First-principles data

Task: estimate the r2SCAN+rVV10 result for Pm-3m MgAg(110) on F-43m CdTe(110) (remark: this method failed a lab check: work of separation).
Answer: W_sep 0.96 J/m^2

Task: estimate the r2SCAN+rVV10 result for I4/mmm Cs2HgO2(001) on P-4m2 AlInAs2(100) [zincblende (110)].
Answer: W_sep 0.19 J/m^2, minimum interfacial distance 3.77 Å and dipole-induced potential shift at the interface -1.63 eV

Task: estimate the r2SCAN+rVV10 result for rhombohedral PtTe(0001) on a cubic Sr3SnO(110) substrate.
Answer: W_sep 1.00 J/m^2, minimum interfacial distance 3.13 Å and work function difference (film minus the substrate) 2.88 eV

Q: What does r2SCAN+rVV10 give for the B-terminated ZrB2(0001)–Al3Sc(111) interface?
A: The W_sep is 3.92 J/m^2, the adhesion energy Wad (capped at twice the metal's surface energy) is 3.00 J/m^2, the contact angle (CA) is 0 deg and the interfacial distance is 1.89 Å.